Task: estimate the r2SCAN+SOC result for the (010) surface of Sr2Ir2CuSi3 (Amm2) (10.5 Å film).
Answer: density of states N(E) averaged over approximately EF ± 0.2 eV 0.536 states/eV per atom

Task: estimate the hybrid DFT (HSE06) result for a neutral Se-on-S antisite (site 1 of 3) in Ge7S3Se4 (Cm) (42-atom cell, from the pure elements) (remark: doubtful: it includes the strain energy of another functional's geometry).
Answer: defect formation enthalpy ΔHf 0.03 eV

Task: estimate the hybrid DFT (HSE06) result for SrPdAs(11-20) (P6₃/mmc, #194) (6.4-Å-thick slab).
Answer: calculated band gap 0.00 eV

Q: What does DFT (LDA) give for a (100)-oriented film of SrMg₂Ag₄ (~11 Å thick, indexed on the ordered crystal's axes, outermost Ag replaced by Zn)?
A: The density of states N(E) averaged over approximately EF ± 0.2 eV is 0.352 states/eV per atom.

Q: What does vdW-DF-C09 give for Sb on the Te site (next to 1 Ga and 2 In) in a sheet of In₂Ga₄Te₃S₃ (x_Sb = 11.1%) (remark: doubtful)?
A: The workfunction is 5.23 eV.

Q: What does hybrid DFT (HSE06) give for Ti₃Mo₂Pt(110) (P4/mmm, #123) (8.9-Å-thick slab) (remark: doubtful: it includes the strain energy of another functional's geometry)?
A: The specific surface energy is 2.29 J m⁻².

Task: estimate the DFT (r2SCAN) result for the (110) surface of Ti3Co2 (P4/mmm) (6.2 Å film) (remark: doubtful).
Answer: spin polarization near the Fermi level -2.74 %

Task: estimate the r2SCAN-L result for Zr₅Ga₃ (P6₃/mcm, #193).
Answer: density of states N(E) averaged over approximately EF ± 0.4 eV 0.937 states/eV per atom

Task: estimate the PET-MAD-S 1.6 (machine-learned potential) result for Ir on the Y site in M'-YTaO₄ (1 of 4 replaced).
Answer: substitution energy E_sub 10.16 eV

Q: What does DFT (LDA) give for a neutral O self-interstitial in MgZrGe₂O₇ (C2, #5) (33 atoms per supercell)?
A: The net spin magnetisation per cell is 2 Bohr magnetons and the maximum local spin moment is 1.331 Bohr magnetons.

Task: estimate the DFT (PBEsol) result for Na₂HgGeS₄ (Fmm2, #42).
Answer: volume per atom 24.9 Å^3/atom

Task: estimate the r2SCAN+rVV10 result for RhCu₅(110) (P4/mmm, #123) (5.5-Å-thick slab).
Answer: specific surface energy 2.17 J m⁻²

Q: What does DFT (PBEsol) give for Bi substituting for Sb in La2CuSbS5 (Ima2) (1 in 4) (remark: doubtful: it relaxed to a cell whose proportions differ from the given one's by over 8%)?
A: The substitution energy E_sub is 0.01 eV.

Q: What does hybrid DFT (HSE06) give for a (110) film of RhPdZnGa (about 8 Å thick, with Al for the outermost Ga) (remark: doubtful)?
A: The density of states N(E) averaged over approximately EF ± 0.2 eV is 0.299 states/eV per atom.

Task: estimate the WC result for F on the O site in rutile-type ZrO₂ (P4₂/mnm, #136) (x_F = 12.5%) (remark: doubtful: the moment doesn't fit the electron count, so bands are partly filled on this k-mesh).
Answer: net spin magnetisation per cell 0.871 Bohr magnetons and maximum local spin moment 0.292 Bohr magnetons

Task: estimate the PET-OMat-S (machine-learned potential) result for NbVMo₂F₁₂ (I4/mmm, #139) (remark: not the ground state; doubtful: the cell and its end members may not have kept one structure).
Answer: mixing energy relative to VMoF₆ and NbMoF₆ in the P4/mmm structure -32.61 meV/atom